Computed values

When LaThN2I (P21/m) is calculated with HSE, the formation energy is -1.81 eV/atom. When B₂Al₂P₃Sb (R3m) is calculated with mBEEF, the formation energy is -0.09 eV/atom. When SrLa₂SnO₆ (R3) is calculated with SCAN+rVV10, the formation energy is -3.13 eV/atom. We ran HSE on Cs₃AuI₂ (I4/mmm) and found that its formation energy is -1.26 eV/atom.